DFT results

Al3In5N8 (Pm, No. 6) | HSE06 | calculated widest gap near the Fermi level: 1.917 eV | calculated gap between filled and empty levels: 1.917 eV
Pb2SSe (Pmn21, No. 31) | PBEsol | formation energy: -0.53 eV per atom
Al2Ga4N3P3 (P2, No. 3), Si(P) defect (next to 4 Ga), 1 in 6 | OFR2 | substitution energy: 2.05 eV
chalcopyrite As2CdSn, Zn(Cd) defect, 1 in 8 | PBEsol (remark: doubtful: the k-mesh, or the interpolation on it, may be too coarse) | lattice constant a: 6.135 Å | lattice constant c: 11.76 Å
CaO3Pd (Cmcm, No. 63) | MACE-MPA-0 (machine-learned potential) | shear modulus (Hill average): 64.90 GPa | Young's modulus (Hill average): 167.6 GPa | Poisson's ratio (Hill average): 0.292 | longitudinal speed of sound in a polycrystal: 6.296 km/s | transverse speed of sound in a polycrystal: 3.415 km/s | elastic Debye temperature: 501.0 K
GeMg2N4Si (Pmn21, No. 31) | r2SCAN+D3(BJ)-ATM (remark: doubtful) | hole mass (harmonic mean over directions): 1.423 m_e
NiRh5(110) slab (P4/mmm, No. 123), 3.8 Å film | SevenNet-l3i5 (machine-learned potential) | surface energy: 1.46 J/m²
Ag2Ge2LaSr (P-3m1, No. 164) | PBEsol | elastic constant C33: 57.19 GPa | elastic constant C44: 31.78 GPa | Poisson's ratio (Hill average): 0.286 | longitudinal speed of sound in a polycrystal: 3.810 km/s | transverse speed of sound in a polycrystal: 2.087 km/s | elastic Debye temperature: 240.8 K